Calculated properties

AgYLa2 (space group C2/m, #12), Ag(i)^0 center, 32-atom cell, from the pure elements by DFT-PBEsol => ΔEf 0.22 eV
ScRbO2 (space group I-42d, #122), (110) surface plane, 10.5 Å film by SCAN+rVV10 (remark: doubtful: it includes the strain energy of another functional's geometry) => surface energy σ 1.14 J/m2